compound & system & functional & remark & d$_{min}$(Ti–N) [Å] & longest Ti-N bond distance [Å] & Ti–C(ads) bond length [Å] \\
\hline
bare TiN(100) & surface Ti atom (bonded to 5 N, and to C of the adsorbate; 0.1 Å above the adsorbate-free surface's top heavy atom) beside the adsorbed product of the step GaMe3 → GaMe2* + Me*, coverage 0.86 per nm² & r2SCAN+rVV10 & the program warned about the relaxation's electronic state; the product may have lower forms & 2.11 & 2.29 & 2.15 \\